With DFT (r2SCAN), we obtain for a (110) slab of In5NiRh4 [P4/mmm, No. 123] (d_slab = 6.6 Å) a work function of 4.55 eV.
Calculations on a neutral Br-on-Pb antisite (Br_Pb) in HgPbBaO2Br2 [Cm, No. 8] (28-atom host supercell) with DFT (r2SCAN) yield a total spin moment ms of the cell of 1 μB and a highest spin moment of any atom of 0.485 μB.
With MS-B86bl, we obtain for Sc substituting for Sb (site 1 of 3) in SbTe [P-3m1] (1 in 18) (remark: doubtful: it includes the strain energy of another functional's geometry) an energy of substitution of -2.76 eV.
With DFT (r2SCAN), we obtain for Ta2Hf2C3 [C2/m, No. 12] a calculated bandgap energy of 0.00 eV.
Calculations on a (10-11) slab of ilmenite-type SnZnO3 [R-3, No. 148] (d_slab = 17.5 Å) with DFT (PBEsol) yield a CBM depth below vacuum of 5.52 eV.
With DFT (PBEsol), we obtain for a slab model of the (100) surface of InZnAu4Sr (~7 Å thick, outermost Au replaced by Ag) an average DOS within approximately ±0.2 eV of the Fermi level of 0.354 states/eV per atom.
Calculations on Sc2SbS [R3m, No. 160] with HSEsol yield a calculated bandgap energy of 0.00 eV.
Calculations on a (110) slab of La2MgN2 [I4/mmm, No. 139] (d_slab = 10.6 Å) with r2SCAN+SOC (remark: doubtful: it includes the strain energy of another functional's geometry) yield a surface energy per unit area of 0.74 J/m².